LaGa2(10-12) (P6/mmm)/Ga2O3(100) (C2/m) contact / r2SCAN+rVV10 with HSE06 band edges (remark: this method failed a lab check: a barrier's change between two metals on one substrate) / n-type barrier height: 0.06 eV / p-type barrier height: 4.11 eV